{"formula": "CuTb2LiO2Se2", "sg": "P-4m2, tetragonal", "xc": "r2SCAN", "E_f [eV per atom]": -2.45}
{"formula": "EuOHBr", "sg": "C2/m, monoclinic", "xc": "r2SCAN", "E_f [eV per atom]": -2.14}
{"formula": "AgAuAl2Te4", "sg": "I-4", "xc": "r2SCAN+rVV10", "E_f [eV per atom]": -0.35}
{"formula": "GaCu2SrSe4", "sg": "I-42m, tetragonal", "xc": "r2SCAN", "E_f [eV per atom]": -0.86}
{"formula": "CrLi2O2", "sg": "Immm, orthorhombic", "xc": "r2SCAN+U", "E_f [eV per atom]": -2.04}
{"formula": "RhAsO4", "sg": "Cmmm, orthorhombic", "xc": "r2SCAN", "E_f [eV per atom]": -1.08}
{"formula": "Co3PbCs2F12", "sg": "P-1, triclinic", "xc": "r2SCAN+U", "E_f [eV per atom]": -2.51}
{"formula": "SrCu2AlSe4", "sg": "I-42m", "xc": "r2SCAN", "E_f [eV per atom]": -0.96}
{"formula": "ThAlCsSe4", "sg": "P21/m, monoclinic", "xc": "r2SCAN+rVV10", "E_f [eV per atom]": -1.64}
{"formula": "Ag3HS2", "sg": "R-3m, rhombohedral", "xc": "r2SCAN", "E_f [eV per atom]": -0.10}
{"formula": "ZnPtRhTi", "sg": "I-4m2, tetragonal", "xc": "r2SCAN", "E_f [eV per atom]": -0.88}
{"formula": "AlFe4Ti3", "sg": "P4/mmm, tetragonal", "xc": "r2SCAN", "E_f [eV per atom]": -0.22}
{"formula": "Ca2CoTiO6", "sg": "P21/c", "xc": "r2SCAN+U", "E_f [eV per atom]": -2.67}
{"formula": "SnPd3Sr2Ge4", "sg": "P-4m2, tetragonal", "xc": "r2SCAN", "E_f [eV per atom]": -0.61}
{"formula": "C9H16O4", "sg": "C2/c, monoclinic", "xc": "r2SCAN+rVV10", "E_f [eV per atom]": -0.45}
{"formula": "MoTi3Sr4O12", "sg": "C2/m, monoclinic", "xc": "r2SCAN+U", "E_f [eV per atom]": -3.25}